Simulation summary

B₄SbP₃ (P4̄3m); GGA-PBEsol (remark: doubtful: it includes the strain energy of another functional's geometry); ΔE_mix vs. F4̄3m BP and F4̄3m BSb: 112.3 meV per atom